Calculations on PtBiAs [P213] with r²SCAN yield a density ρ of 12.18 g/cm3, an average nearest-neighbor distance ⟨d$_{NN}$⟩ of 2.608 Å, an a-axis length of 6.393 Å and an average bond length from Bi to its 4 closest atoms of 2.762 Å. Calculations on LiMgCdScTe4 [C2] with GGA-PBEsol yield a density ρ of 4.372 g/cm3, an average nearest-neighbor distance ⟨d$_{NN}$⟩ of 2.765 Å, an average bond length from Cd to its 4 closest atoms of 2.821 Å and an average bond length from Mg to its 4 closest atoms of 2.793 Å. With r²SCAN, we obtain for RuPd2Ni3GeSi2 [Amm2] a density ρ of 9.058 g/cm3, an average nearest-neighbor distance ⟨d$_{NN}$⟩ of 2.348 Å, an a-axis length of 3.675 Å, a b lattice parameter of 10.06 Å, a unit-cell edge length c of 6.136 Å and an average bond length from Pd to its 11 closest atoms of 2.690 Å. Calculations on cubic MoGe [P2$_{1}$3, no. 198] with r²SCAN yield a density ρ of 9.104 g/cm3, an average nearest-neighbor distance ⟨d$_{NN}$⟩ of 2.489 Å, an a-axis length of 4.973 Å and an average bond length from Mo to its 13 closest atoms of 2.845 Å.